Formula; Symmetry; Theory; Enthalpy of formation [eV per atom]
GeSb2O7; C2/c; r²SCAN; -1.51
RhGa14SiN16; Cm; r²SCAN; -0.56
titanium iridium tin oxide Ti3Ir2SnO; Fd-3m; r²SCAN; -1.31
NaAg2Al3F12; Cmcm; HSE06; -3.07
zinc tantalum oxide ZnTa2O6; P-31m; r²SCAN; -2.70
scandium titanium nitride ScTi8N11; C2/m; r²SCAN; -1.74
RuCu; R-3m; r²SCAN; 0.14
Sn2NF; Pccm; r²SCAN+rVV10; -0.78